Calculations on ordered Rb₀.₅K₀.₅Br (P4/mmm) with PBE+D4 yield an energy of mixing from KBr and RbBr in the Fm-3m structure of 9.121 meV/atom.